Task: estimate the RPBE on r2SCAN+rVV10 geometries result for one W atom on free-standing monolayer 1H-WS2 with a vacancy of one W and three of its S neighbours (cut from the upper face) (remark: the same calculation in r2SCAN+rVV10 missed its lab check; the top is a crossing of two electronic states).
Answer: ΔE_TS for atom permeation, referenced to the gas-phase atom -7.91 eV and transition-state energy for passing through the sheet, relative to an adatom on the pristine sheet -7.10 eV

Task: estimate the RPBE on r2SCAN+rVV10 geometries result for a shorted capacitor of polar (Pca21) Hf0.5Zr0.5O2 (001) between Ti-ended TiN(111) electrodes (8 cation planes thick, ordered alloy, at -2% biaxial strain, rock-salt TiN strained to fit the film, abrupt single-domain model, polarization counted from cubic fluorite) (remark: the same calculation in r2SCAN+rVV10 missed its lab check; includes any change in the interface's bonding).
Answer: electron barrier change ΔΦ_n upon polarization switching (away from the electrode minus toward it) 0.36 eV

Q: What does transition-state theory on HSE06-D3(BJ)//r2SCAN+rVV10 give for the reaction triazole* → triazole at a full inhibitor layer of 1,2,4-triazole (bound by triazole + OH* → C2H2N3* + H2O; 2.7 per nm²) on amorphous Al2O3 with 7.2 OH per nm² (1.11 nm² cell) (remark: r2SCAN+rVV10 missed its lab check on layers' densities and losses; one patch of a glass that a learned potential made; the saddle may be that of another motion; the slab has a lower form)?
A: The log10(net TOF / s⁻¹) at 150 °C, without competing reactions is -2.1, the log10(net TOF / s⁻¹) at 250 °C, without competing reactions is 1.7, the log10(net TOF / s⁻¹) at 350 °C, without competing reactions is 4.3 and the log10(net TOF / s⁻¹) at 450 °C, without competing reactions is 6.2.

Task: estimate the rev-vdW-DF2 on r2SCAN+rVV10 geometries result for one H2 molecule in porous organosilicate glass (SiCOH) with a CH3:Si ratio of 2:3 (Si₂₇C₁₈O₄₅H₅₄ model) (remark: not checked against measurements; the glass is a bond-switching model).
Answer: median lowest-site insertion energy E_ins (5 cells, free-gas reference, negative = bound) -0.10 eV

Task: estimate the B2GP-PLYP-D3(BJ)//ωB97X-D3(BJ) result for the gas-phase dissociative electron attachment e⁻ + ZrCp(NMe2)2 → Zr(NMe2)2 + Cp⁻ (remark: not checked against measurements; a ground state's spin is unsure).
Answer: reaction threshold energy from thermochemistry at 0 K 2.81 eV

Task: estimate the r²SCAN result for an O atom (bonded to 3 In and 1 Zn; 3.22 Å from the defect) at an O vacancy (charge 0; the missing O was bonded to 3 In and 1 Zn; nearest metals In at 1.2 Å, Zn at 2.1 Å, In at 2.3 Å, In at 3.1 Å and In at 3.2 Å) in amorphous In-Zn mixed oxide with a molar In-to-Zn ratio of 1:2 (remark: such values missed their lab check; a learned potential made the glass; the structure isn't a minimum in HSE06; the sign means little, as η is near 1).
Answer: electric quadrupole coupling constant C_Q of the O-17 nucleus -1.45 MHz and asymmetry parameter of the nuclear quadrupole interaction 0.95

Q: What does r2SCAN+rVV10 give for the reaction Ru(tmm)(CO)3 → RuC7H6O3(CH3)* (in which the surface's Si-C bond parts, with what it took from the surface in brackets; Ru(tmm)(CO)3 = tricarbonyl(trimethylenemethane)ruthenium) on a-SiO₂ (4.1 Si-CH₃/nm²) (1.45 nm² surface unit cell) (remark: one patch of a glass that a learned potential made; the saddle may be that of another motion; the slab may have a lower form)?
A: The Bader charge on the reacting Si atom in the transition state is 3.04 e and the Bader charge on the reacting O atom in the transition state is -1.22 e.

Q: What does r²SCAN give for substitutional S on the Al site at the Σ5 (310)[001] symmetric tilt grain boundary in L1₂-ordered Al₃Sc (on an Al site at a distance of 0.7 Å from the grain boundary plane, 1 solute atom per 1.06 nm² of boundary) (remark: not checked against measurements)?
A: The energy change on moving the solute from a substitutional site in bulk Al₃Sc to the segregation site is -1.39 eV.